Simulation summary

Crystal, System, Functional, net Bader charge of the nitrogen atom in the ground state [e], "Bader charge on N in the core-hole state, including the charge of the hole [e]"
β-Si3N4(0001) slab terminated by 6.0 NH2 and 6.0 NH per square nanometer of surface, "surface N atom (bonded to 2 H and Si, and to Si of the adsorbate; donating 2 H bonds to N; 0.1 Å below the adsorbate-free surface's top heavy atom) beside intact adsorbed Si2Cl6, coverage = 0.67/nm2", r²SCAN on r²SCAN+rVV10 geometries, -1.83, -1.56